DFT results

compound	space group	method	result
hexagonal PtPb	-	r2SCAN	unscreened plasma frequency 6.83 eV; square root of the mean-square Fermi velocity 9.02 ×10⁵ m/s; ρλ 10.2 ×10⁻¹⁶ Ω m²; plasma frequency along the direction where it is lowest 5.42 eV; largest principal plasma frequency 7.43 eV; resistivity × MFP along the best axis 8.68 ×10⁻¹⁶ Ω m²
Sc4GeTe4	C2/m, #12	r2SCAN+rVV10	unscreened plasma frequency 1.18 eV; square root of the mean-square Fermi velocity 3.91 ×10⁵ m/s; ρλ 144 ×10⁻¹⁶ Ω m²; plasma frequency along the direction where it is lowest 1.11 eV; largest principal plasma frequency 1.22 eV; resistivity × MFP along the best axis 135 ×10⁻¹⁶ Ω m²
Gd4B3C4	P2/m, #10	r2SCAN	unscreened plasma frequency 2.64 eV; square root of the mean-square Fermi velocity 4.92 ×10⁵ m/s; ρλ 36.8 ×10⁻¹⁶ Ω m²; plasma frequency along the direction where it is lowest 1.61 eV; largest principal plasma frequency 3.06 eV; resistivity × MFP along the best axis 28.0 ×10⁻¹⁶ Ω m²
Y10NiSi5	Fmm2, #42	r2SCAN	unscreened plasma frequency 1.45 eV; square root of the mean-square Fermi velocity 1.73 ×10⁵ m/s; ρλ 44.2 ×10⁻¹⁶ Ω m²; plasma frequency along the direction where it is lowest 1.40 eV; largest principal plasma frequency 1.52 eV; resistivity × MFP along the best axis 39.0 ×10⁻¹⁶ Ω m²
SrCu2Sn	R-3m, #166	r2SCAN	unscreened plasma frequency 4.54 eV; square root of the mean-square Fermi velocity 8.18 ×10⁵ m/s; ρλ 20.4 ×10⁻¹⁶ Ω m²; plasma frequency along the direction where it is lowest 2.92 eV; largest principal plasma frequency 5.16 eV; resistivity × MFP along the best axis 16.5 ×10⁻¹⁶ Ω m²
SrY3Ru	Pmma, #51	r2SCAN	unscreened plasma frequency 1.62 eV; square root of the mean-square Fermi velocity 2.05 ×10⁵ m/s; ρλ 41.6 ×10⁻¹⁶ Ω m²; plasma frequency along the direction where it is lowest 1.50 eV; largest principal plasma frequency 1.69 eV; resistivity × MFP along the best axis 37.5 ×10⁻¹⁶ Ω m²
La2Fe25P12	Pbam, #55	r2SCAN	unscreened plasma frequency 1.42 eV; square root of the mean-square Fermi velocity 1.43 ×10⁵ m/s; ρλ 39.7 ×10⁻¹⁶ Ω m²; plasma frequency along the direction where it is lowest 0.81 eV; largest principal plasma frequency 2.06 eV; resistivity × MFP along the best axis 21.3 ×10⁻¹⁶ Ω m²
Y2PtZn	Fm-3m	r2SCAN	unscreened plasma frequency 4.17 eV; square root of the mean-square Fermi velocity 5.65 ×10⁵ m/s; ρλ 16.6 ×10⁻¹⁶ Ω m²
Hf4GeC2As	P-6m2, #187	r2SCAN	unscreened plasma frequency 3.59 eV; square root of the mean-square Fermi velocity 5.22 ×10⁵ m/s; ρλ 21.0 ×10⁻¹⁶ Ω m²; plasma frequency along the direction where it is lowest 2.16 eV; largest principal plasma frequency 4.12 eV; resistivity × MFP along the best axis 16.3 ×10⁻¹⁶ Ω m²
Ti5Ru6Zn	Immm, #71	r2SCAN	unscreened plasma frequency 3.93 eV; square root of the mean-square Fermi velocity 4.17 ×10⁵ m/s; ρλ 15.0 ×10⁻¹⁶ Ω m²; plasma frequency along the direction where it is lowest 3.59 eV; largest principal plasma frequency 4.43 eV; resistivity × MFP along the best axis 12.6 ×10⁻¹⁶ Ω m²
YSc3S4	Cmmm, #65	r2SCAN	unscreened plasma frequency 5.93 eV; square root of the mean-square Fermi velocity 7.01 ×10⁵ m/s; ρλ 10.4 ×10⁻¹⁶ Ω m²; plasma frequency along the direction where it is lowest 5.89 eV; largest principal plasma frequency 5.97 eV; resistivity × MFP along the best axis 10.3 ×10⁻¹⁶ Ω m²
BiIn3Te4	Immm, #71	r2SCAN+rVV10	unscreened plasma frequency 4.97 eV; square root of the mean-square Fermi velocity 7.24 ×10⁵ m/s; ρλ 15.6 ×10⁻¹⁶ Ω m²; plasma frequency along the direction where it is lowest 4.77 eV; largest principal plasma frequency 5.18 eV; resistivity × MFP along the best axis 14.7 ×10⁻¹⁶ Ω m²